Within r²SCAN+rVV10, 1T-titanium(IV) telluride (P-3m1) is found to have an interlayer slip barrier per unit area of 3.35 meV/Å^2 and a sliding barrier ΔE_slide (larger value if there are two inequivalent gaps) of 3.35 meV/Å^2.

Within r²SCAN+rVV10, TiSeCl (P21/m) is found to have an interlayer slip barrier per unit area of 2.82 meV/Å^2 and a sliding barrier ΔE_slide (larger value if there are two inequivalent gaps) of 2.82 meV/Å^2.